Calculated properties

Q: What does DFT-PBEsol give for a (100)-oriented film of CuIr (about 11 Å thick ({111} on the underlying cubic axes), with Pt for the outermost Cu)?
A: The mean distance to the closest neighbouring atom is 2.572 Å, the geometric thickness (center to center of the outermost atoms) is 8.991 Å and the substituent–host nearest-neighbor distance in the film is 2.632 Å.